First-principles data

an NbOI2-type monolayer of NbOCl2, at +4% biaxial strain, relaxed from a polar start; r²SCAN+rVV10 (remark: not checked against measurements); 2D stress along the metal-oxygen chain axis (positive if tensile) 3.39 N/m; 2D stress along the halogen-bridged axis (positive if tensile) 2.92 N/m
monolayer of NbOBr2 isostructural with NbOI2, at -2% strain along the halogen-bridged axis with the other axis held, relaxed from a polar start; DFT-PBEsol (remark: not checked against measurements); 2D stress along the metal-oxygen chain axis (positive if tensile) -0.08 N/m; 2D stress along the halogen-bridged axis (positive if tensile) -1.38 N/m